First-principles data

formula & space group & case & functional & remark & result \\
\hline
interstitial H near the interface of SiO2 on Si(001) under 1.5% biaxial compression & - & 1.4 Å into the amorphous SiO2 from interface 1, bonded to 1 Si at charge +1, bonded to 1 O at charge -1, Fermi level at the VBM of Si, against H2 molecules & HISS & one site in one model; its rebonding leaves an atom further out short of a bond; the H stays a proton, with its electrons on the stack's own atoms; not checked against measurements & defect formation energy in charge state 0 0.87 eV; defect formation energy in charge state -1 2.31 eV \\
SiHCl3 adsorbed on bare AlN(10-10) & - & coverage 1.08 per nm², reacted: split into SiHCl2 (on Al and N) and Cl (on Al), 1 Si-Cl bond opened & ωB97M-V//r2SCAN+rVV10 & not checked against measurements; other products may be lower & reactive adsorption energy from the gas (negative if exothermic) -3.91 eV \\
amorphous mixed oxide of indium, gallium and zinc in the atomic proportions 2:3:1 & - & O atom (bonded to 1 In, 1 Ga and 2 Zn; 3.05 Å from the defect) at interstitial H (charge -1; as H on metal; nearest metals Ga at 1.6 Å, In at 1.9 Å, Ga at 2.9 Å, In at 3.3 Å and Ga at 3.4 Å) & HSE06 on r2SCAN geometries & such values missed their lab check; a learned potential made the glass; usually not the lowest form at this charge; includes a lasting rearrangement of the glass & ¹⁷O quadrupole coupling C_Q (eQV_zz/h) -2.63 MHz \\
polar orthorhombic (Pca21) HfO$_{2}$ with La on 3.12% of the cation sites and V on 3.12% of the cation sites & - & stress-free, Hf$_{30}$LaVO$_{64}$ SQS supercell, one configuration & LDA & not checked against measurements & Hill-averaged bulk modulus 175 GPa; Hill average of the shear modulus, μ$_{H}$ 104 GPa \\
In$_{2}$O$_{3}$(111) (bixbyite, hydroxylated, bridging OH: 3.4 nm⁻²) & - & N atom (in C6H18N3Ti; bonded to 2 C and Ti) of the adsorbed product of the step O-H* + Ti(NMe2)4 → O-Ti(NMe2)3* + HNMe2, θ = 0.56 nm⁻² & HSE06 ΔSCF on r2SCAN+rVV10 geometries & not checked against measurements; the product may have lower forms & N 1s binding energy shift relative to N bonded to 2 C and Ti in gas-phase TDMAT -0.29 eV \\
hydrogen interstitial (H_i) in a-In-W-Zn-O with In:W:Zn = 3:1:2 & - & 155-atom cell, configuration 6, Fermi energy at the conduction band edge, ½H$_{2}$ reference & HISS & a learned potential made the glass; not checked against measurements; includes a lasting rearrangement of the glass & formation energy of the charge -1 defect at its most stable site as an OH group with two electrons trapped alongside -1.58 eV \\
amorphous mixed oxide of indium, gallium and zinc in the atomic proportions 10:1:1 & - & O atom (bonded to 4 In; 3.34 Å from the defect) at an O vacancy holding one H (charge -1; as H on metal; the missing O was bonded to 3 In and 1 Zn; nearest metals In at 2.1 Å, In at 2.1 Å, Zn at 2.2 Å, In at 2.6 Å and Zn at 3.7 Å) & HSE06 on r2SCAN geometries & such values missed their lab check; a learned potential made the glass; it may ionize in a larger cell; metals trap two of the electrons, and in HSE06 such forms are almost never as stable as charge +1; the sign means little, as η is near 1 & ¹⁷O quadrupole coupling C_Q (eQV_zz/h) -2.66 MHz \\
cubic yttrium oxide & No. 206 & Zn substitutional on Y, charge -2, spin 1/2, on the Y site with 6 O at a mean 2.28 Å, about C1 symmetry, nucleus: Y with 6 O at 2.25 to 2.35 Å, 3.17 Å from the atom with the most spin & HSE & this charge is never the stable one & Voronoi spin population of the atom 0.080 electrons; site-projected net spin of s character (PAW sphere) 0.005 electrons; integrated p spin density inside the atomic PAW sphere 0.016 electrons; integrated d spin density inside the atomic PAW sphere 0.040 electrons; N$_{f}$↑ − N$_{f}$↓ in the atom's PAW sphere 0.005 electrons \\
clean (010)-oriented NiSi surface (Pnma convention, b shorter than a and c) & - & N atom (bonded to 2 C and Ta; N-C 1.45 to 1.46 Å, N-Ta 2.05 Å) of intact adsorbed Ta(NMe2)5, θ = 0.44 nm⁻² & r2SCAN ΔSCF on r2SCAN+rVV10 geometries & not checked against measurements; the thin slab distorts; the surface is metastable, as it has a lower form; at best metastable, as a reacted form is lower & initial-state part of the N 1s shift (relative to N bonded to 2 C and Ta in gaseous Ta(NMe2)5, a mean over 5 such atoms, after adding the adsorbate-free surface's work function) 2.38 eV \\
Ag/Mo(110) (single adatom, 3% biaxial compression) & - & - & transition-state theory on PBEsol with r2SCAN+rVV10's prefactor & not checked against measurements & Γ$_{hop}$ per path in the easiest direction at 25 °C 7e+08 s⁻¹; Γ$_{hop}$ per path in the easiest direction at 100 °C 2.9e+09 s⁻¹; Γ$_{hop}$ per path in the easiest direction at 250 °C 1.4e+10 s⁻¹; Γ$_{hop}$ per path in the easiest direction at 400 °C 3.4e+10 s⁻¹ \\
amorphous gallium zinc oxide with an atomic Ga:Zn ratio of 1:5 & - & O atom (neighbours Ga at 1.88 Å (which has 4 O), Zn at 1.96 Å (4 O), Zn at 2.09 Å (4 O), Zn at 2.18 Å (4 O); 2.66 Å from the defect) at an O vacancy (charge +2; the missing O was bonded to 1 Ga and 2 Zn; nearest metals Zn at 2.3 Å, Zn at 2.6 Å, Zn at 2.7 Å, Zn at 2.7 Å and Ga at 3.1 Å), broadened by 1 eV, energy scale aligned to the experimental peak of ZnO & LAK with a full core hole on r2SCAN geometries & such values missed their lab check; a learned potential made the glass; includes a lasting rearrangement of the glass & O K-edge absorption onset at a cross section of 0.25 Mb 531.80 eV; center of mass of the O K-edge XAS spectrum between 528 and 548 eV 538.53 eV; location of the 1st of 3 maxima in the O K-edge absorption cross-section 533.2 eV; energy of the 2nd of 3 maxima in the oxygen K-edge X-ray absorption spectrum 535.1 eV; energy position of peak 3 of 3 in the O K-edge absorption spectrum 542.6 eV \\
β-Si$_{3}$N$_{4}$(0001) passivated by 6.0 NH$_{2}$ and 6.0 NH per nm² & - & etch step (*N)2(*NH)Si(NH2) + HF(g) + H2O(g) → (*N)2SiF(NH2)···*NH2 + H2O(g) (HF adding across the Si-N back bond (to *NH), with H2O as the proton's relay), simulation cell with a 1.50 nm² cross-section parallel to the surface & ωB97M-V//r2SCAN+rVV10 with a CCSD(T) cluster correction & r2SCAN+rVV10 missed its lab check on barriers; a better way to the gas may need less; a lower path may exist & effective activation energy E$_{a}$,eff (largest uphill climb from any state to a later one, desorption included) 2.04 eV \\
monoclinic zirconia & - & Sc substitutional on Zr paired with a Si substitutional on Zr, charge -1, atom: Si with 4 O at 1.64 to 1.72 Å, part of the defect & PBEsol ΔSCF on r2SCAN geometries & such values missed their lab check; the frozen core may make Si's shifts 10 to 20% too large & Si 2p core-level binding energy shift relative to substitutional Si on the Zr site in charge state 0 -0.31 eV \\
hydroxylated anatase TiO2(001), with 4.7 terminal OH per nm² & - & surface Ti atom (bonded to 5 O, and to O of the adsorbate; 1.6 Å below the adsorbate-free surface's top heavy atom; Ti-O 1.69 to 2.60 Å, Ti-adsorbate O 2.02 Å) beside the adsorbed product of the step OH* + MeSO3H → O3SMe* + H2O, coverage 0.78 per nm² & r2SCAN ΔSCF on r2SCAN+rVV10 geometries & its lab check passed, but had no case like this; the real surface's full reconstruction is left out; its calibration, in a metal, may not carry over; the product may have lower forms; less sure for a transition metal in a compound & BE(Ti 2p3/2) relative to E$_{vac}$ of the surface prior to adsorption (single-line experimental calibration) 463.18 eV \\
amorphous indium zinc oxide with an atomic In:Zn ratio of 1:2 & - & In atom (bonded to 6 O; 3.61 Å from the defect) at an O vacancy holding one H (charge -1; as H on metal; the missing O was bonded to 4 Zn; nearest metals Zn at 1.7 Å, Zn at 1.7 Å, Zn at 1.9 Å, Zn at 2.3 Å and Zn at 3.2 Å) & LAK on r2SCAN geometries & such values missed their lab check, which had only other elements; a learned potential made the glass; it may ionize in a larger cell; metals trap two of the electrons, and in HSE06 such forms are almost never as stable as charge +1 & ¹¹⁵In quadrupolar coupling constant C_Q -147 MHz \\
amorphous SiO$_{2}$ with a surface OH density of 4.1 nm⁻² & - & band of the bend of OH bonded to Si (mixed with the motion of the slab's own bonds; the higher in wavenumber of 2 such; one mode per cell) at the reacting site before the step O-H* + SiPh(OMe)3 → O-SiPh(OMe)2* + MeOH, cell covering 1.5 square nanometres & rev-vdW-DF2 & such values missed their lab check in r2SCAN+rVV10; one small patch, and a learned potential made the glass; less sure, as it couples to atoms that were held & ν̃_harm 852 cm⁻¹ \\